At the DFT (r2SCAN) level, the bcc Mo Σ13(431)[-111] symmetric tilt GB with N solute (0.99 at/nm² of solute) (remark: this method missed its lab check) shows a segregation energy from its most stable site in bulk Mo (negative if bound) (most stable site) of -1.66 eV.